First-principles data

formula, space group, functional, calculated Eg^dir [eV]
PaCBr, P4/nmm, hybrid DFT (HSE06), 1.97